Simulation summary

[rVV10] MnRuSe2 (space group P-4m2), free-standing 2D crystal, number of layers: 2: cleavage energy E_cl = 0.50 J/m²
[r²SCAN+D3(BJ)] ZrVTe4 (space group P2/m), sheet, 1 layer: cleavage energy E_cl = 0.43 J/m²
[rVV10] MnCoO4 (space group C2/m), free-standing 2D crystal, number of layers: 3 (remark: doubtful): cleavage energy E_cl = 0.49 J/m²
[r²SCAN+D3(BJ)] InGaSe3 (space group C2/m), sheet, 2 layers: cleavage energy E_cl = 0.31 J/m²
[rVV10] ZnPS3 (space group R-3), free-standing 2D crystal, 1L: cleavage energy E_cl = 0.34 J/m²
[HSE06+D3] ScTeI (space group Pmmn), free-standing 2D crystal, 1L: cleavage energy E_cl = 0.16 J/m²
[r²SCAN+D3(BJ)] CuP2BiSe6 (space group R-3), free-standing 2D crystal, number of layers: 2: cleavage energy E_cl = 0.33 J/m²
[r²SCAN+D3(BJ)] BiSbS3 (space group C2/m), sheet, 1 layer: cleavage energy E_cl = 0.27 J/m²